First-principles data

When RbHoMgCl₆ (space group P3̄1c) is calculated with r²SCAN+rVV10, the valence-band separation E_v1 − E_v2 is 0.00 eV.
When KTlBeF₆ (space group P2₁/m) is calculated with r²SCAN, the valence-band separation E_v1 − E_v2 is 0.00 eV.